Calculated properties

We ran HSE06 hybrid DFT on the F-C pair (F<sub>i</sub>–C<sub>Ge</sub>) in diamond-cubic germanium and found that its E<sub>bind</sub> (p-type limit, E<sub>F</sub> = E<sub>v</sub>, positive means attraction) is 0.40 eV, its E<sub>bind</sub> (E<sub>F</sub> = E<sub>v</sub> + E<sub>g</sub>/2, positive means attraction) is 0.14 eV, its E<sub>bind</sub> (n-type limit, E<sub>F</sub> = E<sub>c</sub>, positive means attraction) is 0.14 eV and its E<sub>bind</sub> (neutral pair from neutral constituents, positive means attraction) is 0.14 eV.

We ran PBE0 on the Si-B pair (Si<sub>N</sub>–B<sub>Si</sub>) in beta-silicon nitride (remark: B_Si–Si_N(0) can rearrange into a lower defect; B_Si–Si_N can rearrange into a lower defect) and found that its E<sub>bind</sub> (B<sub>Si</sub>[1-] + Si<sub>N</sub>[1+] → (B<sub>Si</sub>–Si<sub>N</sub>)[0], positive means attraction) is 1.72 eV.

We ran HSE06 hybrid DFT on the Si-Ge pair (Si<sub>Al</sub>–Ge<sub>Al</sub>) in sapphire (aluminum oxide) (remark: some electrons of Ge_Al(-3) may be the host's own; some electrons of Si_Al(-3) may be the host's own) and found that its E<sub>bind</sub> (n-type limit, E<sub>F</sub> = E<sub>c</sub>, positive means attraction) is 0.13 eV.

We ran r2SCAN meta-GGA on interstitial H next to interstitial H in zinc-blende CdTe (F-43m) and found that its E<sub>bind</sub> (H<sub>i</sub>[1-] + H<sub>i</sub>[1+] → (H<sub>i</sub>–H<sub>i</sub>)[0], positive means attraction) is 2.62 eV.

When the P-Li pair (P<sub>N</sub>–Li<sub>Ga</sub>) in wurtzite gallium nitride is calculated with HSE06 hybrid DFT (remark: Li_Ga–P_N(+4) can rearrange into a lower defect; Li_Ga–P_N(+4) has rearranged away from the named sites; Li_Ga–P_N can rearrange into a lower defect), the E<sub>bind</sub> (Li<sub>Ga</sub>[1+] + P<sub>N</sub>[1+] + 2 h⁺ → (Li<sub>Ga</sub>–P<sub>N</sub>)[4+], positive means attraction) is 4.45 eV.

We ran HSE06 hybrid DFT on the La-Al pair (La<sub>Hf</sub>–Al<sub>Hf</sub>) in hafnia (Pca2<sub>1</sub>) (remark: the host may rearrange around Al_Hf–La_Hf(0)) and found that its E<sub>bind</sub> (Al<sub>Hf</sub>[0] + La<sub>Hf</sub>[0] → (Al<sub>Hf</sub>–La<sub>Hf</sub>)[0], positive means attraction) is 1.61 eV.

We ran PBE0 on the Si-P pair (Si<sub>Ge</sub>–P<sub>Ge</sub>) in alpha-quartz germania (P3<sub>1</sub>21) and found that its E<sub>bind</sub> (P<sub>Ge</sub>[1+] + Si<sub>Ge</sub>[0] → (P<sub>Ge</sub>–Si<sub>Ge</sub>)[1+], positive means attraction) is -0.05 eV.

We ran r2SCAN meta-GGA on P on Si's site next to interstitial F in 4H-SiC (P63mc) and found that its E<sub>bind</sub> (P<sub>Si</sub>[1+] + F<sub>i</sub>[1+] → (P<sub>Si</sub>–F<sub>i</sub>)[2+], positive means attraction) is -0.40 eV and its E<sub>bind</sub> (P<sub>Si</sub>[1+] + F<sub>i</sub>[1-] → (P<sub>Si</sub>–F<sub>i</sub>)[0], positive means attraction) is 0.37 eV.

We ran HSE06 hybrid DFT on the vacancy-Cl pair (V<sub>O</sub>–Cl<sub>O</sub>) in copper(I) oxide (Pn-3m) (remark: the host may rearrange around Cl_O(-1)) and found that its E<sub>bind</sub> (Cl<sub>O</sub>[1-] + V<sub>O</sub>[0] → (Cl<sub>O</sub>–V<sub>O</sub>)[1-], positive means attraction) is 0.31 eV.

We ran r2SCAN meta-GGA on the F-C pair (F<sub>i</sub>–C<sub>O</sub>) in alpha-quartz silica (remark: C_O–F_i(+3) can rearrange into a lower defect; C_O–F_i(+3) may not be converged; C_O–F_i can rearrange into a lower defect; the host may rearrange around C_O–F_i(+3); F_i(+1) can rearrange into a lower defect; F_i can rearrange into a lower defect) and found that its E<sub>bind</sub> (C<sub>O</sub>[2+] + F<sub>i</sub>[1+] → (C<sub>O</sub>–F<sub>i</sub>)[3+], positive means attraction) is 4.30 eV.

We ran r2SCAN meta-GGA on Zr on La's site next to a vacancy of La in hexagonal La2O3 (P-3m1) (remark: the host may rearrange around Zr_La–v_La(-4); Zr_La–v_La(-4) may not be converged) and found that its E<sub>bind</sub> (Zr<sub>La</sub>[1-] + V<sub>La</sub>[3-] → (Zr<sub>La</sub>–V<sub>La</sub>)[4-], positive means attraction) is 0.10 eV.

We ran HSE06 hybrid DFT on C on N's site next to interstitial H in BN (F-43m) and found that its E<sub>bind</sub> (C<sub>N</sub>[1-] + H<sub>i</sub>[1+] → (C<sub>N</sub>–H<sub>i</sub>)[0], positive means attraction) is 2.30 eV and its E<sub>bind</sub> (C<sub>N</sub>[1-] + H<sub>i</sub>[1-] → (C<sub>N</sub>–H<sub>i</sub>)[2-], positive means attraction) is -0.60 eV.

We ran r2SCAN meta-GGA on Sn on C's site next to interstitial H in C (Fd-3m) and found that its E<sub>bind</sub> (Sn<sub>C</sub>[0] + H<sub>i</sub>[1+] → (Sn<sub>C</sub>–H<sub>i</sub>)[1+], positive means attraction) is 0.95 eV, its E<sub>bind</sub> (Sn<sub>C</sub>[0] + H<sub>i</sub>[0] → (Sn<sub>C</sub>–H<sub>i</sub>)[0], positive means attraction) is -0.27 eV and its E<sub>bind</sub> (Sn<sub>C</sub>[0] + H<sub>i</sub>[1-] → (Sn<sub>C</sub>–H<sub>i</sub>)[1-], positive means attraction) is -0.15 eV.

We ran HSE06 hybrid DFT on the vacancy-W pair (V<sub>Zn</sub>–W<sub>In</sub>) in IGZO (P2/m) (an ordered alloy) (remark: W_In(+3) may not be converged) and found that its E<sub>bind</sub> (E<sub>F</sub> = E<sub>v</sub> + E<sub>g</sub>/2, positive means attraction) is 2.39 eV.

We ran HSE06 hybrid DFT on the P-Be pair (P<sub>In</sub>–Be<sub>In</sub>) in zincblende indium phosphide and found that its E<sub>bind</sub> (Be<sub>In</sub>[1-] + P<sub>In</sub>[2+] → (Be<sub>In</sub>–P<sub>In</sub>)[1+], positive means attraction) is 0.49 eV, its E<sub>bind</sub> (Be<sub>In</sub>[1-] + P<sub>In</sub>[1+] → (Be<sub>In</sub>–P<sub>In</sub>)[0], positive means attraction) is 0.34 eV and its E<sub>bind</sub> (Be<sub>In</sub>[1-] + P<sub>In</sub>[0] → (Be<sub>In</sub>–P<sub>In</sub>)[1-], positive means attraction) is 0.17 eV.

When the vacancy-Nb pair (V<sub>Zr</sub>–Nb<sub>Zr</sub>) in monoclinic zirconium dioxide is calculated with PBE0 (remark: the host may rearrange around Nb_Zr–v_Zr(+1); the host may rearrange around v_Zr(0); v_Zr can rearrange into a lower defect), the E<sub>bind</sub> (Nb<sub>Zr</sub>[1+] + V<sub>Zr</sub>[0] → (Nb<sub>Zr</sub>–V<sub>Zr</sub>)[1+], positive means attraction) is 0.21 eV.

When the O-Te pair (O<sub>i</sub>–Te<sub>Si</sub>) in diamond cubic silicon (Fd-3m) is calculated with HSE06 hybrid DFT, the E<sub>bind</sub> (Te<sub>Si</sub>[2+] + O<sub>i</sub>[0] → (Te<sub>Si</sub>–O<sub>i</sub>)[2+], positive means attraction) is 0.13 eV, the E<sub>bind</sub> (Te<sub>Si</sub>[1+] + O<sub>i</sub>[0] → (Te<sub>Si</sub>–O<sub>i</sub>)[1+], positive means attraction) is 0.09 eV and the E<sub>bind</sub> (Te<sub>Si</sub>[0] + O<sub>i</sub>[0] → (Te<sub>Si</sub>–O<sub>i</sub>)[0], positive means attraction) is 0.04 eV.

We ran HSE06 hybrid DFT on the vacancy-Mg pair (V<sub>Sc</sub>–Mg<sub>Sc</sub>) in C-type scandia (remark: Mg_Sc–v_Sc(-4) may not be converged) and found that its E<sub>bind</sub> (E<sub>F</sub> = E<sub>v</sub> + E<sub>g</sub>/2, positive means attraction) is -0.84 eV and its E<sub>bind</sub> (n-type limit, E<sub>F</sub> = E<sub>c</sub>, positive means attraction) is -0.84 eV.

When Al on Ga's site next to Si on Ga's site in beta-Ga2O3 (C2/m) is calculated with r2SCAN meta-GGA, the E<sub>bind</sub> (Al<sub>Ga</sub>[0] + Si<sub>Ga</sub>[1+] → (Al<sub>Ga</sub>–Si<sub>Ga</sub>)[1+], positive means attraction) is 0.00 eV.

When the In-C pair (In<sub>Ga</sub>–C<sub>As</sub>) in ZB gallium arsenide is calculated with r2SCAN meta-GGA, the E<sub>bind</sub> (C<sub>As</sub>[1-] + In<sub>Ga</sub>[0] → (C<sub>As</sub>–In<sub>Ga</sub>)[1-], positive means attraction) is 0.13 eV.

When the H-vacancy pair (H<sub>i</sub>–V<sub>O</sub>) in wurtzite beryllium oxide is calculated with HSE06 hybrid DFT (remark: the atom fills the vacancy), the E<sub>bind</sub> (E<sub>F</sub> = E<sub>v</sub> + E<sub>g</sub>/2, positive means attraction) is 3.86 eV.

We ran PBE0 on the O-Si pair (O<sub>i</sub>–Si<sub>Y</sub>) in cubic yttria (Ia-3) (remark: the host may rearrange around Si_Y–O_i(+3)) and found that its E<sub>bind</sub> (Si<sub>Y</sub>[2+] + O<sub>i</sub>[1+] → (Si<sub>Y</sub>–O<sub>i</sub>)[3+], positive means attraction) is 0.67 eV.

We ran HSE06 hybrid DFT on the Zn-Ti pair (Zn<sub>Al</sub>–Ti<sub>Al</sub>) in wurtzite aluminum nitride and found that its E<sub>bind</sub> (p-type limit, E<sub>F</sub> = E<sub>v</sub>, positive means attraction) is 0.05 eV, its E<sub>bind</sub> (E<sub>F</sub> = E<sub>v</sub> + E<sub>g</sub>/2, positive means attraction) is 0.68 eV, its E<sub>bind</sub> (n-type limit, E<sub>F</sub> = E<sub>c</sub>, positive means attraction) is -0.51 eV and its E<sub>bind</sub> (neutral pair from neutral constituents, positive means attraction) is 3.34 eV.

When W on Hf's site next to a vacancy of Hf in HfZrO4 (Pc) (an ordered alloy) is calculated with HSE06 hybrid DFT (remark: the host may rearrange around W_Hf–v_Hf(+1); W_Hf–v_Hf can rearrange into a lower defect; the host may rearrange around v_Hf(-1); v_Hf can rearrange into a lower defect; a level of W_Hf–v_Hf may be missing), the E<sub>bind</sub> (W<sub>Hf</sub>[2+] + V<sub>Hf</sub>[1-] → (W<sub>Hf</sub>–V<sub>Hf</sub>)[1+], positive means attraction) is 0.87 eV.